Calculated properties

At the HSE06@PBE level, Cs₂PtC₂ [P3̄m1, no. 164] shows a calculated smallest direct gap of 2.099 eV.

According to B3LYP, ScAlO3 [R3c] has a calculated smallest direct gap of 6.922 eV.

According to GW (G0W0 from PBE), zinc blende tin monocarbide has a calculated smallest direct gap of 1.052 eV.

According to r2SCANh, Al₂NP [P6̄m2, no. 187] has a calculated smallest direct gap of 1.890 eV.

At the GW (G0W0 from PBE) level, zirconium(IV) silicate [I4₁/a, no. 88] (on the lattice of ZrGeO4) shows a calculated smallest direct gap of 5.907 eV.

At the r2SCAN meta-GGA level, BaSrZr2O6 [Cmcm] (+1.6% biaxial strain in the (001) plane, other dimensions held) shows a calculated smallest direct gap of 3.881 eV.

At the DFT (PBEsol) level, SrTiO2Se [Pmm2] shows a calculated smallest direct gap of 1.117 eV.

According to GW (G0W0 from PBE), alpha-cristobalite-like carbon dioxide (-3.6% biaxial strain in the (001) plane) has a calculated smallest direct gap of 9.894 eV.